rhombohedral Hf3S2SeTe3 (space group R3), two-dimensional (2D) nanosheet, number of layers: 2 / HSE06+D3(BJ) (remark: doubtful: this k-mesh is coarse for a metal) / E_vac − E_CBM 4.59 eV
hexagonal TlCoCl3(10-10) surface (space group P63/mmc), 5.9 Å slab / HSE06 (remark: doubtful: the cells may be in different spin or electronic states, so their differences needn't come from the stated change) / calculated energy gap 3.91 eV
WRh, (110)-oriented slab, approximately 8 Å thick, {100} in cubic notation, with iridium replacing the outermost rhodium / WC / D(E) averaged from about 0.2 eV below to about 0.2 eV above EF 0.995 states/eV per atom
RuCo2Al, (110)-oriented slab, ~8 Å thick, outermost Al replaced by Ga / PBEsol / mean NN distance 2.446 Å / thickness t measured between outermost atomic centres 6.374 Å / nearest-neighbour distance from a substitution site to the rest of the slab 2.544 Å